gas-phase H2 activation by RuCl2(CO)2 through oxidative addition to yield RuH2Cl2(CO)2 by ωB97M-V//ωB97X-D3(BJ) (remark: this method missed its lab check on transition metals' reaction enthalpies; a species has a lower, rearranged form) => reaction enthalpy at 298 K -12.1 kJ/mol, Gibbs energy of reaction at 100 °C and 1 bar 32.2 kJ/mol, Gibbs energy of reaction at 200 °C and 1 bar 44.2 kJ/mol, Gibbs energy of reaction at 300 °C and 1 bar 56.4 kJ/mol, Gibbs energy of reaction at 400 °C and 1 bar 68.5 kJ/mol
gas-phase reaction AlBrCl2 → AlCl2 + Br by ωB97M(2)//PBE0-D3(BJ) (remark: not checked against measurements) => reaction enthalpy at 298 K 412.4 kJ/mol